First-principles data

compound & system & method & remark & result \\
\hline
hydroxylated (101) face of α-cristobalite SiO$_2$ with 4.9 OH nm⁻² present as single silanols & band of the antisymmetric C-H stretch of CH3 bonded to N (the lower in wavenumber of 2 such; 3 modes per cell) at the reacting site after the step O-Hf(C5H5)(NMe2)2* → O-HfH(C5H5)(NMe2)* + MeN=CH2 (earlier: HfCp(NMe2)3 binds at O-H and loses NMe2 as HNMe2), supercell cross-section 1.6 nm² & PBEsol & not checked against measurements; the product may have lower forms; rough, from few k-points & in-plane infrared intensity I$_x$ + I$_y$ per cell 120 km/mol \\
β-Si3N4(0001) with 6.0 NH2 and 6.0 NH per nm² & band of the antisymmetric Mo-F stretch of F bonded to Mo (mixed with the motion of the slab's own bonds; the higher in wavenumber of 2 such; 2 modes per cell) at the reacting site after the step N-MoF5* + NH3 → N-MoF4(NH2)* + HF (earlier: MoF6 binds at N-H and loses F as HF; one surface proton had also moved), 1.5 nm² cell & rev-vdW-DF2 & not checked against measurements; the product may have lower forms; less sure, as it couples to atoms that were held & integrated IR absorption intensity per cell, polarised along the surface normal 76 km/mol \\
hydroxylated monoclinic HfO2(-111), with 2.3 terminal OH and 2.3 bridging OH per nm² & band of the Si-C stretch of CH3 bonded to Si (mixed with the rock of CH3 bonded to Si; 2 modes per cell) at the reacting site after the step O-H* + SiMe2(NMe2)2 → O-SiMe2(NMe2)* + HNMe2, 1.3 nm² cell & PBEsol & not checked against measurements; the product may have lower forms & integrated IR absorption intensity per cell, polarised along the surface normal 5.8 km/mol \\
H/Si(110) (H-capped everywhere but the reacting site) & band of the Si-Cl stretch of Cl bonded to Si (one mode per cell) at the reacting site after the step SiH2Cl2(g) → SiH2Cl* + Cl* (at two bonded surface atoms (bare Ge and bare Ge)), supercell cross-section 1.3 nm² & PBEsol & not checked against measurements; the product may have lower forms; rough, from few k-points & in-plane infrared intensity I$_x$ + I$_y$ per cell 31 km/mol \\
Ge(100)-(2×1), with one H on each dimer atom & band of the N-C stretch of CH3 bonded to N (mixed with the C-C stretch of CH3 bonded to C; skeletal bend at Hf bonded to Ge and three N; the lower in wavenumber of 2 such; 3 modes per cell) at the reacting site after the step Ge-H* + Hf(NEtMe)4 → Ge-Hf(NEtMe)3* + HNEtMe, 1.3 nm² cell & rev-vdW-DF2 & not checked against measurements; the product may have lower forms & integrated IR absorption intensity per cell, polarised along the surface normal 15 km/mol \\
hydroxylated α-Al2O3(0001), with 15.3 bridging OH per nm² & band of the O-H stretch of hydrogen-bonded OH bonded to two Al (the 2nd highest in wavenumber of 3 such; 3 modes per cell) at the reacting site after the step O-H* + MoF6 → O-MoF5* + HF, 1.4 nm² cell & PBEsol & not checked against measurements; the product may have lower forms & integrated IR absorption intensity per cell, polarised along the surface normal 110 km/mol \\
otherwise H-covered 3C-SiC(001)-2×1 & band of the bend of SiH bonded to two C and Si (the higher in wavenumber of 2 such; one mode per cell) at the reacting site before the step C2H2(g) → C2H2* (at the two atoms of one dimer (bare Si and bare Si)), supercell cross-section 1.5 nm² & PBEsol & not checked against measurements; less sure, as it couples to atoms that were held & integrated IR absorption intensity per cell, polarised along the surface normal 0.0 km/mol \\
NH$_2$/H-terminated AlN(10$\bar{1}$0) (one NH$_2$ on each surface Al, one H on each surface N) & band of the antisymmetric N-H stretch of weakly hydrogen-bonded NH2 bonded to Al (6 modes per cell) at the reacting site before the step N-H* + MoO2Cl2 → N-MoO2Cl* + HCl, supercell cross-section 0.9 nm² & rev-vdW-DF2 & not checked against measurements & integrated IR absorption intensity per cell, polarised along the surface normal 2.0 km/mol \\
H-passivated diamond(111) with a single H on each top-layer C & band of the rock of CH3 bonded to Si (mixed with the motion of the slab's own bonds; the higher in wavenumber of 2 such; 3 modes per cell) at the reacting site after the step C-H* + SiMe3(NMe2) → C-SiMe3* + HNMe2, supercell cross-section 0.9 nm² & PBEsol & not checked against measurements; the product may have lower forms; less sure, as it couples to atoms that were held; rough, from few k-points & in-plane infrared intensity I$_x$ + I$_y$ per cell 100 km/mol \\